{"formula": "Ta2Al", "sg": "Fmmm", "case": "on the lattice of Mo2Al", "xc": "PBEsol", "density of states within about 0.2 eV of the Fermi level [states/eV per atom]": 0.750, "mean Fermi velocity [10⁵ m/s]": 4.714, "Drude plasma energy (mean over directions) [eV]": 6.074, "resistivity times mean free path, ρλ (mean over directions) [10⁻¹⁶ Ω m²]": 7.890}
{"formula": "ordered Ti0.5Hf0.5O2", "sg": "I41/a", "case": "at the lattice parameters of TiGeO4", "xc": "PBEsol+SOC", "remark": "without LO-TO splitting", "top optical phonon [cm-1]": 852}
{"formula": "WCu", "sg": "P4/mmm", "xc": "LDA", "resistivity times mean free path, ρλ (in the basal plane) [10⁻¹⁶ Ω m²]": 4.935, "resistivity times mean free path, ρλ (along c) [10⁻¹⁶ Ω m²]": 9.884}
{"formula": "HfPd2Al", "sg": "P63/mmc", "xc": "LDA", "density of states within about 0.4 eV of the Fermi level [states/eV per atom]": 0.510}
{"formula": "ordered Mg0.5Cd0.25Zn0.25Se0.75S0.25", "sg": "Amm2", "xc": "r2SCAN", "static permittivity": 8}
{"formula": "Sc2AgSn", "sg": "Fm-3m", "xc": "PET-OMAD-S (machine-learned potential)", "shear modulus (Hill average) [GPa]": 27.70, "Young's modulus (Hill average) [GPa]": 74.59, "elastic constant C11 [GPa]": 93.82, "elastic constant C12 [GPa]": 74.42, "elastic constant C44 [GPa]": 54.04, "Poisson's ratio (Hill average)": 0.346}
{"formula": "Pb2SnSTe2", "sg": "P3m1", "case": "+1.6% biaxial strain in the (0001) plane", "xc": "r2SCAN", "lowest optical phonon at the zone centre (negative if imaginary) [cm⁻¹]": -43.47}
{"formula": "Ba2FeInO6", "sg": "Fm-3m", "xc": "HSE06", "remark": "not the ground state", "energy of formation [eV/atom]": -1.9}